DFT results

[MS1] tetragonal calcium silicon nitride (I4̄2d), (1 1 0) surface, 7.4 Å thin film: electron affinity = 1.42 eV
[HSE] Cd4HgS4Te (Cm), (010) surface, 4.2 Å film: electron affinity = 3.47 eV
[SG4] cubic Cl₆Cs₂KRh (Fm3̄m), (1 1 0) surface, 14.9 Å thin film: electron affinity = 3.78 eV
[r2SCAN+D4] AgBi2S3F (P21/m), (010) surface, 3.9 Å film: electron affinity = 3.67 eV